compound, space group, theory, heat of formation [eV atom⁻¹]
BaHfSnTe₅, #6, DFT-r2SCAN, -0.90